Calculated properties

Formula  Space group  Case  Functional  Remark  Result
(101) surface of α-cristobalite SiO2 with 4.9 Q³ silanols/nm²  -  band of the O-H stretch of OH bonded to Si (3 modes per cell) at the reacting site before the step O-H* + SiMe3Cl → O-SiMe2Cl* + CH4, computational cell 1.6 nm² in area  r²SCAN+rVV10  not checked against measurements  IR band intensity per simulation cell (electric field along the surface normal) 12 km/mol
Co/Si-terminated CoSi(100) with one Co atom 3.0 Å below the surface replaced by Ga  -  -  rev-vdW-DF2  this method missed its lab check on pure metals; the clean slab may be magnetic; metastable, as a structure with a displaced host atom lies lower  ΔE for host + GaH3(g) → host with Ga replacing one Co + 3/2 H2(g) + Co(s, ferromagnetic) 0.56 eV
gas-phase dissociative ionization e⁻ + MgEt(NH2) → Mg(NH2) + C2H5⁺ + 2 e⁻  -  -  r²SCAN-D4//ωB97X-D3(BJ)  not checked against measurements  0 K thermochemical threshold energy 10.39 eV
clean (110) surface of tungsten  -  HfI4 adsorbed on a full inhibitor layer of butanethiol (bound by BuSH → C4H9* + S* + ½ H2; 2.7 per nm²), less one molecule per cell,, 1.48 nm² of surface per supercell  transition-state theory on rev-vdW-DF2//r²SCAN+rVV10  not checked against measurements; with estimated vibrations  Arrhenius activation energy Ea,des for desorption of the intact molecule, T = 250 °C 3.23 eV; log10 k_des (k_des in s⁻¹) for desorption of the intact molecule at 150 °C -19.7; log10 k_des (k_des in s⁻¹) for desorption of the intact molecule at 250 °C -12.3; log10 k_des (k_des in s⁻¹) for desorption of the intact molecule at 350 °C -7.3
first intermediate in the aqueous cleavage of the Si-O bond of SiF3-OB(OH)2 (a cluster model of borosilicate glass) by acid hydrolysis with H3O⁺  -  3 further explicit waters, etchant at 1 mol/L, associative path; at this point: adduct  B3LYP-D4/C-PCM  -  d(Si–O) for the bond to the leaving group 1.631 angstrom
gas-phase abstraction reaction of RhCl3 with SiH3 to give RhCl2 and SiH3Cl  -  -  transition-state theory with Eckart tunneling on ωB97M-V//ωB97X-D3(BJ)  not checked against measurements; in ωB97M-V at 300 °C it's limited by collisions, so only an upper bound; a ground state's spin is unsure; needs a change of spin, so may be far slower; overstated, as the saddle lies below the reactants  base-10 logarithm of the bimolecular rate constant (cm³ molecule⁻¹ s⁻¹) on the doublet potential energy surface at 100 °C in the high-pressure limit -9.4; base-10 logarithm of the bimolecular rate constant (cm³ molecule⁻¹ s⁻¹) on the doublet potential energy surface at 200 °C in the high-pressure limit -9.3; base-10 logarithm of the bimolecular rate constant (cm³ molecule⁻¹ s⁻¹) on the doublet potential energy surface at 300 °C in the high-pressure limit -9.3; base-10 logarithm of the bimolecular rate constant (cm³ molecule⁻¹ s⁻¹) on the doublet potential energy surface at 400 °C in the high-pressure limit -9.2
β-silicon nitride  -  Sb(N), charge -3, spin 1/2, on the N site with 3 Si at a mean 1.74 Å, about C1 symmetry, nucleus: N with 3 Si at 1.75 to 1.82 Å, 2.75 Å from the atom with the most spin  PBEsol on HSE06 geometries  this charge is never the stable one  ¹⁴N Fermi contact hyperfine constant 23.0 MHz; dipolar hyperfine coupling T of ¹⁴N (A∥ = A_iso + 2T) 3.81 MHz; ¹⁴N quadrupole coupling constant e²qQ/h -2.20 MHz; site spin magnetisation (Voronoi-cell integration) 0.086 electrons
Si(111), with one H on each top Si atom, then modified (H replaced by Cl: 5.2 per nm²)  -  recoil ejection of SiCl from the surface, kick along the outward normal to the group SiCl as a whole, which has 3 Si-Si bonds to the surface and whose Si lies 2.07 Å below the highest atom, 1.15 nm² cell at 0 K, one trajectory after a recoil of 8.998 eV  r²SCAN molecular dynamics  -  maximum restoring force on SiCl 4.72 eV/Å; vertical displacement of SiCl at maximum force 1.10 angstrom; polar angle of the SiCl flight direction upon escape from the surface 3 °; E∥ of SiCl as it clears the surface 0.00 eV; kinetic part of the SiCl rovibrational energy at escape 0.06 eV; lattice kinetic energy as the departing SiCl clears the slab 1.29 eV
hydroxylated monoclinic HfO2(-111), with 2.3 terminal OH and 2.3 bridging OH per nm²  -  band of the symmetric C-H stretch of CH3 bonded to C (one mode per cell) at the reacting site after the step O-H* + ZnEt2 → O-ZnEt* + C2H6, 1.3 nm² cell  DFT-PBEsol  the product may have lower forms  average length of the stretching bonds 1.107 angstrom
the third transition state in the aqueous cleavage of the Si-N bond of Si(NHSiH3)2F-NHSiH3 (a cluster model of silicon nitride) by water (helped by H2SO4)  -  3 further explicit waters, etchant at 1 mol/L, its parts already together, associative path; at this point: Si-O forms  ωB97M-V/SMD//B3LYP-D4  -  WBI(Si–N_leaving) 0.54; partial charge on the central Si from IAO population analysis 1.81 e; q_IAO(leaving N) -0.93 e; WBI of the forming Si–O bond 0.05
InGaZnO4 (IGZO)  P2/m  nearest-neighbor N(O)–N(O) pair, row-ordered Ga/Zn, charge state +2, C1 symmetry  DFT-r2SCAN  the ground state's spin is unsure  length of the defect's N-N bond 1.294 angstrom; net spin magnetic moment 2 μ_B
bare Cu(111)  -  S atom (bonded to 2 C, and to Cu of the surface) of intact adsorbed thiophene, coverage 1.14 per nm²  PBEsol ΔSCF on r²SCAN+rVV10 geometries  its lab check passed, but had no case like this  S 2p3/2 BE (vs. EF, one-point calibration to experiment) 164.19 eV
dissociative ionization of gas-phase SiCl3 by electron impact to give SiCl2⁺ + Cl + 2e⁻  -  -  CCSD(T)//ωB97X-D3(BJ)  not checked against measurements  0 K thermochemical threshold energy 12.40 eV
atomic Cl adsorbed on Ru(0001), with a full layer of H in fcc hollows  -  coverage 0.99 per nm²  r²SCAN+rVV10  -  Bader charge on the adsorbate (net, positive for electron loss) -0.45 e; work function change upon adsorption -0.01 eV; absolute net spin population of the adsorbate from Hirshfeld analysis 0.00 μ_B
reaction Rh(acac)(cod)* → Rh(CH3C(O)CHC(CH2)O)(cod)* + H* on Rh(111) precovered with 10.2 Si per nm²  -  1.57 nm² cell, acac: acetylacetonate, cod: 1,5-cyclooctadiene  harmonic transition-state theory on optB88-vdW//rev-vdW-DF2  the same calculation in rev-vdW-DF2 missed its lab check on clean surfaces' barriers; a bond is so stretched that an adsorbate may be little more than its pieces; an adsorbed state may be short-lived; the barrier may be far too high, as the path may not begin at the reactant's lowest pose; only an estimate, as no saddle converged; may be too fast, as any rise to the separated fragments isn't counted  decadic logarithm of the forward rate coefficient in s⁻¹ at 200 °C -1.9; decadic logarithm of the forward rate coefficient in s⁻¹ at 300 °C 0.6; decadic logarithm of the forward rate coefficient in s⁻¹ at 400 °C 2.3
bond-breaking step that turns adsorbed CHCHN into adsorbed CCHN plus hydrogen adatom on Al/Ni-terminated NiAl(110)  -  -  optB88-vdW//rev-vdW-DF2  the same calculation in rev-vdW-DF2 missed its lab check  energy barrier for the surface reaction from the adsorbed initial state 1.05 eV
ZrSiO4 (zirconium silicate)  I4_1/amd  K(i)  r²SCAN with HSE06 band edges  a lower state may be missing; the carriers may be the host's own; the host's gap may be too narrow; the carriers probably lie mostly on the host's atoms  (+/0) charge transition level above the VBM 5.15 eV; (+/0) charge transition level below the CBM 1.30 eV
amorphous mixed oxide of indium, gallium and zinc in the atomic proportions 1:1:4  -  O atom (neighbours Ga at 1.90 Å (which has 5 O), In at 2.10 Å (6 O), Zn at 2.11 Å (4 O), Zn at 2.20 Å (4 O); 2.79 Å from the defect) at an O vacancy (charge 0; the missing O was bonded to 1 Ga and 3 Zn; nearest metals Zn at 1.5 Å, Ga at 1.6 Å, Zn at 2.2 Å, Zn at 2.6 Å and Zn at 2.8 Å)  LAK on r²SCAN geometries  such values missed their lab check; a learned potential made the glass; includes a lasting rearrangement of the glass  ¹⁷O C_Q 3.19 MHz; asymmetry parameter of the nuclear quadrupole interaction 0.80
amorphous In-Ga-Zn oxide (In:Ga:Zn = 4:2:3)  -  In atom (bonded to 5 O; 3.86 Å from the defect) at an O vacancy (charge +2; the missing O was bonded to 1 In, 1 Ga and 2 Zn; nearest metals Zn at 2.3 Å, Zn at 2.3 Å, Ga at 2.9 Å, Ga at 3.2 Å and In at 3.7 Å)  LAK on r²SCAN geometries  such values missed their lab check, which had only other elements; a learned potential made the glass; includes a lasting rearrangement of the glass  C_Q (e²qQ/h) of ¹¹⁵In 244 MHz
gas-phase dissociative ionization e⁻ + MoO2EtCl → Mo(O)EtCl + O⁺ + 2 e⁻  -  -  PBE0-D3(BJ)//ωB97X-D3(BJ)  not checked against measurements; a ground state's spin is unsure  0 K thermochemical threshold energy 20.17 eV
slab model of the tetragonal Hf0.5Zr0.5O2 (001) surface (P42/nmc, free-standing, 6 cation layers)  -  1 HF adsorbed on each side of the slab per 26 Å² cell, Hf and Zr on alternating planes, indexed to a 3.6 × 3.6 × 5.2 Å bulk cell  r²SCAN+rVV10  not checked against measurements; the film left that phase as it relaxed, and what it became depends on the search  mean cation–OH bond distance for 2-fold coordinated OH at the surface 2.16 angstrom; mean net Bader charge of OH bridging 2 cations at the surface -0.68 e
wurtzite aluminum nitride  P6_3mc  N(Al), charge +3, spin 1/2, about Cs symmetry, nucleus: Al with 4 N at 1.88 to 1.91 Å, 4.77 Å from the atom with the most spin, mean of 2 alike  DD-PBE0 on HSE06 geometries  the isotropic part lacks core polarization  ²⁷Al Fermi contact coupling A_iso 1.12 MHz; ²⁷Al anisotropic hyperfine constant b (A∥ = a + 2b) 0.22 MHz
CH2CC* → CHCC* + H* on the Al-terminated θ-CuAl2(001) surface  -  -  RPBE//rev-vdW-DF2  not checked against measurements; the surface itself rearranges  reaction energy for separately adsorbed reactants and products 0.56 eV
one Nb atom on free-standing pristine monolayer InSe  -  -  rev-vdW-DF2 on r²SCAN+rVV10 geometries  the same calculation in r2SCAN+rVV10 missed its lab check; the highest hop lies on one face, not in the crossing  relative energy of the permeation transition state (reference: isolated atom) -3.24 eV